ZrSiC₂ (P3m1, trigonal) | DFT (PBEsol) | calculated bandgap energy 0.68 eV